Simulation summary

vacuum-separated ZrO2 (001) slab containing 6 cation layers and constructed from the monoclinic structure (space group P21/c), with 3 H2O taken up on each face per 27 Å² cell; one-shot HSE06 on r2SCAN+rVV10 orbitals and geometries (remark: not checked against measurements); energy with respect to the bulk monoclinic (P21/c) phase and isolated H2O at 0 K -50.6 meV per cation